- the gas-phase dissociation AlH2(iPr)⁻ → AlH2⁻ + iPr: ωB97M-V//ωB97X-D3(BJ) (remark: not checked against measurements) E_diss at 0 K 2.17 eV
- gas-phase dissociation AcOMe⁻ (in loosely held pieces) → CH3OC(O)CH2 + H⁻, parent molecule: methyl acetate: ωB97M-V//ωB97X-D3(BJ) (remark: not checked against measurements; the ion is at best metastable) E_diss at 0 K 3.05 eV
- gas-phase dissociation TeCl(NEtMe)⁺ → Te(NEtMe)⁺ + Cl: ωB97M-V//ωB97X-D3(BJ) (remark: not checked against measurements; a ground state's spin is unsure; spin-contaminated; the ion is at best metastable) E_diss at 0 K 2.39 eV
- the gas-phase dissociation Zr(OEt)4⁺ → Zr(OEt)3 + OEt⁺ (rearranged): ωB97M-V//ωB97X-D3(BJ) (remark: not checked against measurements) E_diss at 0 K 2.35 eV
- CH2FBr⁺ → CH2F⁺ + Br (gas phase): ωB97M-V//ωB97X-D3(BJ) (remark: not checked against measurements) E_diss at 0 K 1.14 eV
- anion dissociation (VCl2⁻ → VCl + Cl⁻, gas phase): ωB97M-V//ωB97X-D3(BJ) (remark: not checked against measurements) E_diss at 0 K 2.71 eV
- gas-phase fragmentation of the Mo(CO)2(NO)⁻ anion to Mo(CO)2⁻ and neutral NO: ωB97M-V//ωB97X-D3(BJ) (remark: not checked against measurements; unsure, as CCSD(T) disagrees; the double hybrid and the other functionals disagree) E_diss at 0 K 2.93 eV
- gas-phase dissociation RuCpEt(CO)⁺ → RuCp(CO)⁺ + C2H5: ωB97M-V//ωB97X-D3(BJ) (remark: not checked against measurements) E_diss at 0 K 2.30 eV
- anion dissociation (C6F12O⁻ → CF3CF2C(O)C(CF3)2 + F⁻, gas phase), parent molecule: perfluoro(2-methyl-3-pentanone): ωB97M-V//ωB97X-D3(BJ) (remark: not checked against measurements) E_diss at 0 K 2.80 eV
- gas-phase fragmentation of the LaCl2(SH)⁻ anion to LaCl(SH)⁻ and atomic chlorine: ωB97M-V//ωB97X-D3(BJ) (remark: not checked against measurements) E_diss at 0 K 5.43 eV
- gas-phase dissociation Cu(dmap)2⁺ → Cu(dmap)⁺ + dmap, dmap: 1-dimethylamino-2-propoxo: ωB97M-V//ωB97X-D3(BJ) (remark: not checked against measurements) E_diss at 0 K 4.02 eV
- CH2FCN⁺ → CH2CN⁺ + F (gas phase), parent molecule: fluoroacetonitrile: ωB97M-V//ωB97X-D3(BJ) (remark: not checked against measurements) E_diss at 0 K 2.10 eV
- gas-phase dissociation SnMe3⁺ → SnMe2 + CH3⁺: ωB97M-V//ωB97X-D3(BJ) (remark: not checked against measurements) E_diss at 0 K 5.10 eV
- the gas-phase dissociation SiH(NsBu2)⁻ → SiH⁻ + NsBu2: ωB97M-V//ωB97X-D3(BJ) (remark: not checked against measurements; more diffuse functions might bind the anion more) E_diss at 0 K 2.94 eV
- gas-phase fragmentation of the MoClBr3⁻ anion to MoClBr2⁻ and atomic bromine: ωB97M-V//ωB97X-D3(BJ) (remark: not checked against measurements) E_diss at 0 K 2.97 eV
- reaction Fe(OH)2⁺(g) → Fe(OH)(g) + OH⁺(g): ωB97M-V//ωB97X-D3(BJ) (remark: not checked against measurements; a ground state's spin is unsure) E_diss at 0 K 8.47 eV
- gas-phase dissociation [(NbCl5)2]⁻ → NbCl5⁻ + NbCl5: ωB97M-V//ωB97X-D3(BJ) (remark: not checked against measurements) E_diss at 0 K 1.15 eV
- gas-phase dissociation GaMe(NMe2)2⁻ → GaMe(NMe2) + NMe2⁻: ωB97M-V//ωB97X-D3(BJ) (remark: not checked against measurements; the ion is at best metastable) E_diss at 0 K 2.61 eV
- VOBr⁺ → VO⁺ + Br (gas phase): ωB97M-V//ωB97X-D3(BJ) (remark: not checked against measurements) E_diss at 0 K 2.19 eV
- gas-phase decomposition of the Fe(CO)2(NO)⁻ anion to NO⁻ and neutral Fe(CO)2: ωB97M-V//ωB97X-D3(BJ) (remark: not checked against measurements; the double hybrid and the other functionals disagree; a ground state's spin is unsure; spin-contaminated) E_diss at 0 K 3.48 eV
- gas-phase release of a singly charged oxygen cation from WO2Cl2⁺ to form WOCl2: ωB97M-V//ωB97X-D3(BJ) (remark: not checked against measurements; a ground state's spin is unsure) E_diss at 0 K 9.16 eV
- the gas-phase dissociation GaH2(NiPr2)⁺ → GaH(NiPr2) + H⁺: ωB97M-V//ωB97X-D3(BJ) (remark: not checked against measurements) E_diss at 0 K 9.50 eV
- the gas-phase dissociation Cu(OAc)2⁻ (rearranged) → Cu(OAc)⁻ (rearranged) + OAc: ωB97M-V//ωB97X-D3(BJ) (remark: not checked against measurements; the double hybrid and the other functionals disagree) E_diss at 0 K 5.05 eV
- gas-phase dissociation Ge(vinyl)⁺ → Ge + C2H3⁺: ωB97M-V//ωB97X-D3(BJ) (remark: not checked against measurements; an atom's spin-orbit lowering may be too small) E_diss at 0 K 4.73 eV